Compound & System & Method & Nearest-neighbour S–Ni spacing (minimum) [Å] & Nearest-neighbour S–Al spacing (minimum) [Å] & Bader charge of the S solute [e] & Increase in normal expansion over the pure, solute-free grain boundary [Å] \\
\hline
Σ3 (112) symmetric tilt grain boundary about the [1-10] axis in CsCl-type NiAl, with S substituting for Al & 2.49 solute atoms per nm² & r2SCAN meta-GGA & 2.21 & 2.62 & -0.95 & -0.01 \\